DFT results

With r²SCAN with HSE06 band edges, we obtain for W on Hf's site in HfO2 (Pca21) (remark: further charges may be stable) an emission width at 300 K (hole capture at charge +1) of 0.64 eV.